r2SCAN predicts that LiCuCdGeS4 (space group I-4, no. 82) has a band gap temperature coefficient near 300 K at fixed lattice (r2SCAN phonons) of -0.453 meV/K.